[r2SCAN meta-GGA] CoGaSn (space group F-43m), Cu substituting for Ga, 1 in 8: cell parameter a = 5.865 Å, mean dopant–neighbour distance over the 4 closest atoms = 2.563 Å, change in cell volume per atom = -0.630 %
[SevenNet-0 (machine-learned potential)] tetragonal ordered Ga0.75Al0.25Sb (space group P-4m2, tetragonal), F_{i}^0, 32-atom host supercell, chemical potentials taken from the elemental phases: E_form = -2.29 eV
[HISS] tetragonal CuBO2 (110) surface (space group I-42d, tetragonal), film thickness 9.1 Å: EA = 2.45 eV
[r²SCAN+D3(BJ)-ATM] tetragonal RuNbO4 (100) surface (space group P-421m, tetragonal), film thickness 9.6 Å: EA = 6.30 eV
[HSE06 hybrid DFT] tetragonal AuAgIn (100) surface (space group I4mm, tetragonal), film thickness 10.7 Å: WF = 4.35 eV
[DFT (PBEsol)] orthorhombic TaMoIr3Co3 (space group Amm2, orthorhombic): V/N = 13.1 Å³/atom
[SevenNet-0 (machine-learned potential)] AgCd2AlO4 (space group I-42m), Zn substituting for Cd, 1 in 8: substitution energy E_sub = -0.72 eV
[DFT (PBEsol)] triclinic LuWO4Cl (space group P-1, triclinic), Lu_{i}^0, 28-atom simulation cell (remark: doubtful): cell spin magnetic moment = 1 μB, maximum atom-resolved spin moment = 0.524 μB
[HSE06+BSE] trigonal BaCa2MgSnSiO8 (space group P3, trigonal): Eb (lowest direct exciton) = 0.815 eV, lowest optically allowed excitonic transition energy = 4.268 eV, 589 nm refractive index with excitonic contributions included = 1.944
[MACE-MPA-0+D3(BJ) (machine-learned potential)] hexagonal NaO (space group P-6m2, hexagonal): C44 = 16.31 GPa, polycrystalline Poisson's ratio ν (Hill average) = 0.304, polycrystalline P-wave velocity = 5.839 km/s, speed of sound (shear waves, polycrystal) = 3.096 km/s, Debye temperature derived from elastic moduli = 435.5 K
[r2SCAN meta-GGA] monoclinic TiNb2WC2 (space group Pm, monoclinic), N_{C} (next to 5 Nb and 1 Ti), 1 of 8 replaced: cell parameter a = 4.858 Å, unit-cell parameter b = 3.064 Å, unit-cell parameter c = 10.67 Å, mean dopant–neighbour distance over the 6 closest atoms = 2.157 Å, change in cell volume per atom = -0.574 %
[SG4] orthorhombic LuScMn4C4 (space group F222, orthorhombic) (remark: doubtful: the cell and its end members may not have kept one structure): E_mix (ref. ScMn2C2 and LuMn2C2, both Fddd) = 2.417 meV/atom
[DFT (PBEsol)] tetragonal TiNb2Ru3 (110) surface (space group P4/mmm, tetragonal), film thickness 6.4 Å: WF = 4.56 eV
[DFT (PBEsol)] monoclinic Ge5Si2C (space group Pm, monoclinic), Ge_{C}^0, 32-atom host supercell, chemical potentials taken from the elemental phases: E_form = -2.36 eV
[DFT (PBEsol)] Mg9Si5 (space group P63/m), As substituting for Si (site 1 of 3), 1 in 10: electronic density of states near the Fermi level (within about 0.4 eV) = 0.219 states/eV per atom
[DFT-LDA] tetragonal AlB2As3 (100) surface (space group I-4m2, tetragonal), film thickness 7.1 Å: WF = 4.93 eV